| formula | system | functional | remark | result |
|---|---|---|---|---|
| reaction of HF with Ti(OH)3–OTi(OH)3 (model compound for TiO2) that cleaves the Ti–O linkage in aqueous solution | explicit solvation by 3 further H2O, 1 mol dm⁻³ etchant, mechanism in which the metal first coordinates the new ligand | PBE0-D3(BJ)/SMD//B3LYP-D4 | this method missed its lab check; includes the metal's uptake of water; the metal may hold too few waters; forms with a further bridge, which can be much lower, were left out | ΔG of the reactant complex vs. separated reactants (25 °C) 10.4 kJ/mol; free-energy difference at 25 °C (first intermediate, with the bond intact and a non-water entering group attached to the metal, minus separated reactants) -24.5 kJ/mol; Gibbs energy ΔG at 25 °C of transition state 2 (3 hydrogen transfers) referenced to infinitely separated reactants 18.2 kJ/mol; G(INT2) − G(separated reactants) at 25 °C (bond intact, new non-aqua ligand on the metal) 4.5 kJ/mol; TS3 free energy vs. free reactants (Ti-O bond rupture, 25 °C) 17.0 kJ/mol; free energy of the product complex with respect to the isolated reactants at 25 °C 2.0 kJ/mol |
| reaction of the OH⁻ anion with Hf(OH)3–OHf(OH)3 (model compound for HfO2) that cleaves the Hf–O linkage in water | 3 extra explicit H2O, [etchant] = 1 M, hydrolysis pathway | ωB97M-V/C-PCM//B3LYP-D4 | this method missed its lab check; includes the metal's uptake of water; the metal may hold too few waters; forms with a further bridge, which can be much lower, were left out | ΔG of the reactant complex vs. separated reactants (25 °C) -208.7 kJ/mol; Gibbs energy of activation Δ‡G from separated reactants (hafnium–oxygen bond cleavage, T = 25 °C) -148.6 kJ/mol; free energy of the product complex with respect to the isolated reactants at 25 °C -148.0 kJ/mol |